First-principles data

antiperovskite Na3OCl, neutral O-site vacancy (V(O)), vs. pure elements, 40 atoms/cell by DFT-r2SCAN → formation energy 5.5 eV
Cd2SSe (space group P-4m2), neutral S-on-Se antisite, under +3% of biaxial strain in the (001) plane, 32-atom cell, from the pure elements by DFT-PBEsol → formation energy -0.1 eV
ScPb2TaO6 (space group Amm2), neutral Pb vacancy, 30-atom cell, from the pure elements by DFT-PBEsol → formation energy 3.9 eV
FeAl2O4 (space group Fd-3m), neutral Fe vacancy, 28-atom cell, from the pure elements by DFT-PBE (remark: doubtful) → formation energy 0.6 eV
Th2SbN2 (space group I4/mmm), neutral Th interstitial, under -2% of biaxial strain in the (001) plane, 25-atom cell, from the pure elements by DFT-PBEsol → formation energy 4.6 eV
Cu2O (space group Pn-3m), neutral H interstitial, 24-atom cell, O-rich by MACE-MPA-0 (machine-learned potential) → formation energy 0.5 eV
ScGe2SbTe5 (space group P3m1), neutral Te-site vacancy (V(Te)) (next to 6 Ge), vs. pure elements, 36 atoms/cell by SevenNet-l3i5 (machine-learned potential) (remark: doubtful: it includes the strain energy of another functional's geometry) → formation energy 1.9 eV
In2Ga5P7 (space group Imm2), neutral Ga antisite on the P site (Ga(P)) (site 1 of 4), vs. pure elements, 28 atoms/cell by DFT-PBEsol → formation energy 2.1 eV
Ta3Nb2VN6 (space group P3), neutral N-site vacancy (v(N)) (next to 1 Nb, 3 Ta and 1 V), vs. pure elements, 36 atoms/cell by PET-OMat-S (machine-learned potential) → formation energy 2.6 eV
ScInAl2N4 (space group R3m), neutral In antisite on the Sc site (In(Sc)), vs. pure elements, 32 atoms/cell by DFT-PBE → formation energy 4.7 eV
GaAl2N3 (space group Cmc2_1), neutral Al antisite on the Ga site (Al(Ga)), vs. pure elements, 48 atoms/cell by PET-OMAD-S (machine-learned potential) → formation energy -1.8 eV
In2PN (space group P-4m2), neutral In-site vacancy (V(In)), vs. pure elements, 32 atoms/cell by DFT-r2SCAN (remark: doubtful: it includes the strain energy of another functional's geometry) → formation energy 4.0 eV